## interstitial H in amorphous Ga-Zn oxide (Ga:Zn = 2:1), charge +1, as a hydroxyl whose O is bonded to Ga at 1.90 Å, Ga at 1.93 Å, with the next O 1.66 Å from H
r2SCAN results
remark: a learned potential made the glass; this method's wavenumbers just missed their lab check
ω(O-H), harmonic stretch: 3017 1/cm
O–H bond length: 1.000 Å
Bader atomic charge of H: 0.63 e

## amorphous InGaZnO<sub>4</sub>, O atom (bonded to 1 In, 1 Ga and 1 Zn; to 2 In, 1 Ga and 1 Zn without the defect; 2.86 Å from the defect) at interstitial H (charge -1; as H on metal; nearest metals In at 1.9 Å, In at 2.0 Å, Zn at 3.3 Å, Zn at 3.3 Å and Ga at 3.3 Å)
r2SCAN results
remark: not checked against measurements; a learned potential made the glass; usually not the lowest form at this charge; without the cell's charged background, about 0.2 eV higher per unit of positive charge; with the core hole its sign may differ
initial-state contribution to the O 1s binding energy shift from the average over O atoms in the defect-free film: -0.91 eV
ΔE<sub>B</sub>(O 1s, initial state) with respect to the same site in the defect-free cell: -0.47 eV

## amorphous indium gallium zinc oxide with an atomic ratio of In:Ga:Zn = 1:3:2, O atom (bonded to 2 Ga and 1 Zn; 3.08 Å from the defect) at interstitial H (charge +1; as a hydroxyl; nearest metals Ga at 2.3 Å, Zn at 2.7 Å, In at 2.7 Å, Ga at 2.9 Å and In at 2.9 Å)
LAK on r2SCAN geometries results
remark: such values missed their lab check; a learned potential made the glass
¹⁷O quadrupole coupling constant (C_Q): 4.92 MHz

## Ru(0001)-p(2×2)-O (θ = 1/4, hcp sites), C atom (bonded to 3 H and Si; C-Si 1.90 Å) of intact adsorbed SiMe4, coverage 0.99 per nm²
RPBE ΔSCF on r2SCAN+rVV10 geometries results
remark: its lab check passed, but had no case like this
E<sub>B</sub>(C 1s) (E<sub>F</sub> = 0, calibrated to one experimental line): 283.52 eV

## hydrogenated amorphous carbon (a-C:H, 36 at.% H, C<sub>96</sub>H<sub>54</sub> cell), one Ne atom, at one cell's bottleneck, in a ring of 26 C atoms, centred 1.43 Å from the nearest atom of the undisturbed glass, closest contact Ne to H 1.92 Å
rev-vdW-DF2 on r2SCAN+rVV10 geometries results
remark: not checked against measurements; the glass is a bond-switching model
permeation activation energy E<sub>P</sub> (maximum along the most favorable pathway through the glass, measured from the free gas): 1.12 eV
activation energy for diffusion, from the most stable site to the top of the easiest path through the glass: 1.24 eV

## alpha-quartz SiO<sub>2</sub> (P3<sub>2</sub>21, trigonal), arsenic–vacancy defect pair (As<sub>Si</sub>–V<sub>Si</sub>), charge 0, spin 1/2, about C1 symmetry, nucleus: O with 1 O at 1.33 Å, part of the defect and with the most spin
r2SCAN on HSE06 geometries results
C<sub>Q</sub>(¹⁷O): 20.1 MHz
Voronoi atomic spin population ρ: 0.709 electrons

## aqueous [Al(OH)3(H2O)2], trigonal bipyramidal, singlet
ωB97M-V/SMD//B3LYP-D4 with 12 explicit outer waters results
average summed intrinsic atomic orbital charge of the outer-sphere waters: 0.01 e

## Si(111), with one F on each top Si atom, etch step (*Si)2SiF2 → the surface without it + SiF2(g) (SiF2 leaving; once the site has reacted with 1 F2), 1.15 nm² cell
rev-vdW-DF2//r2SCAN+rVV10 results
remark: r2SCAN+rVV10 missed its lab check on barriers; a lower path may exist; an adsorbed atom starts beneath the surface; other bonds change too
reverse barrier height referenced to the adsorbed products: 0.15 eV
overall barrier including desorption (largest rise from any state to a later one): 2.10 eV